First-principles data

Compound & Symmetry & Case & Functional & Remark & Electron affinity [eV] \\
\hline
CdAg$_{2}$GeS$_{4}$(100) surface & Pna2$_{1}$, #33 & top layer AgCdS$_{2}$, then GeS, from the bulk band edges & r2SCAN meta-GGA & - & 4.76 \\
CuC$_{5}$N$_{2}$H$_{5}$I(121) surface & P$\bar{1}$, #2 & top layer I, then H and 2 H, from the bulk band edges & r2SCAN+rVV10 & - & 4.31 \\
MgSrSbF(101) surface & P4/nmm, #129 & top layer Sr, then MgF, from the bulk band edges & HSE06 hybrid DFT & - & 1.71 \\
(001) MgO$_6$VY$_2$ surface & P2$_1$/c, monoclinic & terminated by 1.5 O (out of 2 O), with MgV beneath, from the bulk band edges & HSE06 hybrid DFT & - & 2.84 \\
Au$_{2}$MgF$_{8}$(11$\bar{1}$) surface & C2/m, #12 & top layer F, then F, Au (out of AuF), F (out of AuF), F and Mg, from the bulk band edges & HSE06 hybrid DFT & - & 5.95 \\
YWN3 & C2/c & (110) surface, ending in half a plane of N over Y, from the bulk band edges & r2SCAN meta-GGA & - & 3.30 \\
Ba$_{3}$TeS$_{2}$(10$\bar{1}$2) surface & P$\bar{3}$m1, #164 & top layer Ba$_{3}$TeS$_{2}$, then Ba$_{3}$TeS$_{2}$, from the bulk band edges & HSE06 hybrid DFT & - & 2.12 \\
SrBa$_{2}$O$_{3}$(10$\bar{1}$1) surface & P$\bar{3}$m1, #164 & top layer a half layer of Ba, then O and Sr, from the bulk band edges & r2SCAN meta-GGA & - & 0.36 \\
BaFeSi4O10 & P21212 & (001) surface, ending in Ba over 2 O, from the bulk band edges & r2SCAN+U & - & -0.19 \\
Li$_{3}$TaO$_{4}$ (lithium orthotantalate) & P2/c, #13 & (11$\bar{1}$) slab, top layer Li$_{2}$O, then LiO, 2 O, LiTa, 2 O, Ta and LiO, from the bulk band edges & r2SCAN meta-GGA & - & 1.42 \\
OsInCa$_{2}$O$_{6}$(010) surface & P2$_{1}$/c, #14 & top layer O, then O, from the bulk band edges & HSE06 hybrid DFT & - & 3.75 \\
CuAu-ordered copper aluminum disulfide(112) surface & - & top layer CuAlS$_{2}$, then CuAlS$_{2}$, from the bulk band edges & r2SCAN meta-GGA & - & 3.52 \\
PdCa$_{4}$O$_{6}$(01$\bar{1}$2) surface & R$\bar{3}$c, #167 & top layer a half layer of Ca, then O, from the bulk band edges & r2SCAN meta-GGA & - & 1.27 \\
Cu$_{3}$Tb$_{3}$Sb$_{4}$(110) surface & I$\bar{4}$3d, #220 & top layer a half layer of TbCu, then Sb, from the bulk band edges & r2SCAN meta-GGA & 4f levels left out & 3.43 \\
Bi$_{2}$Ba$_{2}$O$_{5}$(10$\bar{1}$) surface & P2$_{1}$/c, #14 & top layer BaO, then Bi, from the bulk band edges & HSE06 hybrid DFT & - & 1.56 \\
ZnMgS$_{2}$(10$\bar{1}$0) surface & P3m1, #156 & top layer MgS, then ZnS, from the bulk band edges & r2SCAN meta-GGA & - & 2.94 \\
HfFeSbO$_{6}$(100) surface & P4$_{2}$nm, #102 & top layer 3 O, then FeHfSb, from the bulk band edges & r2SCAN+U & - & 5.82 \\
Ba3P4 & Fdd2 & (110) surface, ending in P over Ba, from the bulk band edges & HSE06 hybrid DFT & - & 2.33 \\
CoCaN$_{3}$(11$\bar{1}$) surface & C2/m, #12 & top layer N, then N and CaCoN, from the bulk band edges & HSE06 hybrid DFT & - & 2.26 \\
SrTeO$_{3}$·H$_{2}$O(010) surface & P2$_{1}$/c, #14 & top layer O, then Te, from the bulk band edges & r2SCAN+rVV10 & - & 2.37 \\
half-Heusler PtScSb(311) surface & - & top layer a half layer of Sc, then Pt, from the bulk band edges & r2SCAN meta-GGA & - & 2.98 \\
CuTe$_{2}$I(001) surface & P2$_{1}$/c, #14 & top layer I, then 2 Te, from the bulk band edges & r2SCAN+rVV10 & - & 4.46 \\
C4H5CdN2O4P & P21/c & (100) surface, ending in H (out of CHN) over CN (out of CHN) and C2H2, from the bulk band edges & r2SCAN+rVV10 & - & 3.16 \\
MgSrB$_{2}$O$_{5}$(100) surface & P2$_{1}$/c, #14 & top layer O, then O and MgB, from the bulk band edges & HSE06 hybrid DFT & - & 0.69 \\